First-principles data

At the RPBE on rescaled r²SCAN geometries level, an unsupported Ø 1 nm nanowire with [0001] axial orientation, made of Os in P63/mmc (periodic cell containing 24 atoms) (remark: functionals differ widely on its moments) shows a Fermi-level DOS per atom of 1.20 states/(eV atom).
At the rev-vdW-DF2//r²SCAN+rVV10 level, the reaction O-H* + Si3H8 → O-SiH(SiH3)2* + H2 on a-SiO2 with an OH site density of 4.1 sites/nm² (surface cell area 1.45 nm²) (remark: r2SCAN+rVV10 missed its lab check on barriers; one patch of a glass that a learned potential made; the slab has a lower form) shows an Ea from the adsorbed state of 1.61 eV and an ETS − E(separated reactants) of 0.97 eV.
According to DD-r²SCAN, an interstitial Zn atom in zinc-blende SiGe (ordered alloy, ground-state structure in each charge state) (remark: not checked against measurements) has a relaxation volume of the defect with charge 0 of 13.2 Å^3, a slope of the defect formation energy versus biaxial strain in the (001) plane (tensile positive) for charge state 0 of -93 meV/% and a dE_f/dε (uniaxial stress ∥ [110], tensile ε > 0, q = 0) of -45 meV/%.
According to rev-vdW-DF2//r²SCAN+rVV10, the etch step *MoBr3 + *Br → MoBr4(g) (the Mo is an adatom, and takes Br from the terrace) on Mo(110) + 3.6 Br nm⁻² (terrace) (1.12 nm² supercell) (remark: not checked against measurements) has an Ea from an intermediate of 0.28 eV and a reverse barrier height referenced to an intermediate of 0.44 eV.
At the ωB97X-D3(BJ) level, gaseous Ni(acac)⁺ (triplet, cation of: (acetylacetonato)nickel) shows a net Hirshfeld charge on the Ni atom of 0.82 e, a net Hirshfeld charge on the acetylacetonato ligand of 0.18 e, a Hirshfeld spin population on the Ni atom of 1.70 and a Hirshfeld spin population on the acetylacetonato ligand of 0.30.
At the HSE06 level, migration of the Mg_In–V_In pair in bixbyite In2O3 in Ia-3 (path: the lowest for long-range travel, charge -4) (remark: the pair may not be bound; a rival form or path lies close; not checked against measurements) shows a lowest eigenvalue of the saddle-point elastic dipole tensor relative to the orientation-averaged ground state (positive for lattice expansion) of -2.9 eV, a middle eigenvalue of ΔP = P_saddle − ⟨P_ground state⟩, with ⟨ ⟩ the average over orientations (positive for lattice expansion) of 1.6 eV and a highest principal value of the activation elastic dipole tensor (saddle point minus orientation-averaged ground state, positive for expansion) of 13.2 eV.
At the PBEsol level, a Mo cluster of 3 atoms on θ-TaN(0001) with the next N layer fully replaced by NH (lowest-energy flat-lying configuration) (remark: an idealized termination) shows a minimum intra-cluster Mo-Mo bond length of 2.15 angstrom, a closest contact with a surface N atom of 2.08 angstrom, a Σq_Bader over the cluster atoms of 1.43 e, a net Hirshfeld spin moment of the cluster of 2.4 μ_B and an adhesion energy of the cluster to the support, without cluster relaxation energy (positive = attractive) of 3.68 eV.
At the HSE06 ΔSCF on r²SCAN+rVV10 geometries level, an Al atom (bonded to 3 Cl, and to 2 O of the surface) of intact adsorbed AlCl3 on bare non-crystalline InGaZnO4 (adsorbed at an areal density of 0.86/nm²) (remark: not checked against measurements; one small patch, and a learned potential made the glass) shows a ΔBE(Al 2p3/2) vs. gas-phase AlCl3 (reference Al bonded to 3 Cl) of -1.91 eV.
According to HSE06 (partly with r²SCAN force constants) + T-matrix and Boltzmann transport, B-site Ga in zinc-blende BAs (neutral charge state, defect density 1×10²⁰ cm⁻³) (remark: the same calculation in r2SCAN missed its lab check) has an average phonon-defect scattering rate at 1.5 THz due to the mass difference only of 0.15 ns⁻¹, an average phonon-defect scattering rate at 2 THz due to the mass difference only of 0.55 ns⁻¹, an average phonon-defect scattering rate at 3 THz due to the mass difference only of 4.6 ns⁻¹, an average phonon-defect scattering rate at 4 THz due to the mass difference only of 35 ns⁻¹, an average phonon-defect scattering rate at 6 THz due to the mass difference only of 24 ns⁻¹ and an average phonon-defect scattering rate at 8 THz due to the mass difference only of 13 ns⁻¹.
At the r2SCAN level, wurtzite-type GaN with calcium substituted on 8.33% and silicon on 8.33% of the cation sites (cell relaxed to zero stress, single Ga40Ca4Si4N48 SQS, all units switched together via the layered hexagonal phase) (remark: not checked against measurements) shows a ferroelectric switching barrier of 438.0 meV per formula unit, a reaction energy of polarization switching, E_final − E_initial, without dopant rearrangement of 0.5 meV per formula unit and a spontaneous polarisation along c, taken as half the switched charge of 131.8 μC/cm2.
According to CCSD(T)//ωB97X-D3(BJ), gaseous SnMe(OH) (name: hydroxo(methyl)tin) (remark: not checked against measurements) has an ionisation energy (vertical) of 8.56 eV, an ionization energy (adiabatic) of 8.31 eV, a vertical electron affinity of 0.48 eV, an EA_ad of 0.62 eV and a vertical electron detachment energy of the anion of 0.70 eV.
According to LAK on r²SCAN geometries, an O atom (bonded to 2 In and 2 Zn; 3.24 Å from the defect) at an O vacancy holding one H (charge +1; as H on metal; the missing O was bonded to 3 In; nearest metals In at 2.1 Å, In at 2.1 Å, In at 2.6 Å, In at 3.3 Å and Zn at 3.5 Å) in a-In–Ga–Zn–O with cation ratio In:Ga:Zn = 2:1:2 (remark: such values missed their lab check; a learned potential made the glass) has a NQCC C_Q for ¹⁷O of 3.23 MHz.
At the r2SCAN level, an O atom (bonded to 2 In and 2 Zn; 3.02 Å from the defect) at an O vacancy holding one H (charge +1; as H on metal; the missing O was bonded to 2 In and 2 Zn; nearest metals In at 1.9 Å, Zn at 1.9 Å, In at 2.4 Å, Zn at 2.4 Å and Zn at 3.7 Å) in a-In–Ga–Zn–O with cation ratio In:Ga:Zn = 2:1:3 (remark: such values missed their lab check; a learned potential made the glass) shows a NQCC C_Q for ¹⁷O of -2.46 MHz and an EFG tensor asymmetry of 0.71.
According to HSE06, Zn-site Sb in wurtzite ZnO in P63mc (ground-state configuration in each charge state) (remark: it may have changed its form; not checked against measurements) has a formation enthalpy change of the defect in charge state +1 with -2% equibiaxial strain in the (001) plane, Fermi energy at the valence-band edge of 145 meV and a formation enthalpy change of the defect in charge state +1 with +2% equibiaxial strain in the (001) plane, Fermi energy at the valence-band edge of -307 meV.
According to r²SCAN on r²SCAN+rVV10 geometries, a surface Si atom (bonded to 3 Si, and to Cl of the adsorbate; 0.3 Å below the adsorbate-free surface's top heavy atom) beside reacted SiH3Cl (split into SiH3 (on Si) and Cl (on Si)) on bare Si(100), with buckled dimers (p(2×2)) (coverage 0.85 per nm²) (remark: other products may be lower) has a ground-state partial charge on Si from Bader analysis of 0.66 e and a final-state Bader charge of Si, including the core-hole charge of -0.51 e.
At the transition-state theory with Eckart tunneling on PBE0-D3(BJ)//ωB97X-D3(BJ) (ωB97X-V for some structures) level, the gas-phase reaction between WF6 and SiF2 yielding the insertion product W(SiF3)F5 (remark: the same calculation in ωB97M-V missed its lab check on rates; may be far slower at low pressure) shows a log₁₀ of the rate coefficient in cm³ molecule⁻¹ s⁻¹ at 100 °C in the high-pressure limit of -20.6, a log₁₀ of the rate coefficient in cm³ molecule⁻¹ s⁻¹ at 200 °C in the high-pressure limit of -19.2, a log₁₀ of the rate coefficient in cm³ molecule⁻¹ s⁻¹ at 300 °C in the high-pressure limit of -18.2 and a log₁₀ of the rate coefficient in cm³ molecule⁻¹ s⁻¹ at 400 °C in the high-pressure limit of -17.6.
According to r²SCAN+rVV10//rev-vdW-DF2, RuCp2 adsorbed on Ru(0001) precovered with 5.0 O per nm² (supercell area of 1.59 nm²) (remark: the same calculation in rev-vdW-DF2 missed its lab check on clean surfaces) has an adsorption energy ΔE_ads (exothermic negative) of -1.31 eV and an E_ads − E_ads(clean surface), positive if weaker of 0.15 eV.
At the LC-ωPBE-D3(BJ)/SMD//B3LYP-D4 with no outer waters level, the aqueous conversion of [Cu(C6H4O2)(OH)(H2O)]⁻ (square planar, doublet, ligand bound by 2 phenolic O) to [Cu(C6H4O2)(OH)]⁻ (T-shaped, doublet, ligand bound by 2 phenolic O) (balanced by liquid water; ligand, in any protonation state: catecholate) (remark: not checked against measurements) shows a ΔG°(25 °C) of 10.6 kJ/mol.
At the HSE06-D3//r²SCAN+rVV10 level, NH3 on GaN(0001) with 0.75 Cl per top Ga atom (coverage 0.95 per nm², reacted: its N on 1 Ga, Cl came loose from the slab, and in the surface 4 Ga-Cl bonds opened and 1 Ga-Cl bond formed) (remark: not checked against measurements; the slab has an unscreened polarization field; other products may be lower) shows an energy change on reactive adsorption of the gas-phase molecule (negative if exothermic) of -1.55 eV.
According to optB88-vdW//rev-vdW-DF2, the reaction SiN(CH3)2* → N(CH3)2* + Si* on Si-terminated HfSi(210) (axes b < c < a) (remark: not checked against measurements) has a reaction energy with each species adsorbed separately of 0.34 eV.
At the rev-vdW-DF2 level, the Si-terminated TaSi2(10-12) slab with one Ga atom substituted for Si in its uppermost atomic plane (remark: this method missed its lab check on pure metals) shows a substitutional incorporation energy (Ga source: gaseous GaH3 minus 3/2 H2, Si sink: crystalline Si) of -1.21 eV and a segregation energy relative to the equivalent site 4.2 Å below the surface (negative if this site is favored) of -0.23 eV.
According to CCSD(T)//PBE0-D3(BJ), the gas-phase reaction BBr3 + HF → BFBr2 + HBr has a reaction enthalpy ΔHr at T = 298 K of -64.3 kJ/mol.
At the HSE06 (relaxed in HSE06) level, oxygen vacancy (V_O) in amorphous indium zinc oxide with In:Zn = 1:3 (N = 153 atoms, sample 3) (remark: a learned potential made the glass; not checked against measurements; the RPA puts such levels lower in energy) shows a trap depth below EC of the (+2/0) level, with the energetically preferred site taken for each charge of -0.44 eV.
At the rev-vdW-DF2//r²SCAN+rVV10 level, the reaction PhCOOH → C7H5O2* + H* (by O-H scission; PhCOOH = benzoic acid) on clean (110) surface of tungsten (surface cell area 1.13 nm²) (remark: r2SCAN+rVV10 missed its lab check on barriers) shows an Ea from the adsorbed state of 0.38 eV and an ETS − E(separated reactants) of -3.38 eV.